Crystal & Symmetry & Functional & E$_f$ [eV per atom] \\
\hline
BiSrRaSbO$_6$ & F$\bar{4}$3m & MS-PBEl & -1.91 \\
Mg4Hf4Cu3AgIn4 & P-43m & r²SCAN & -0.06 \\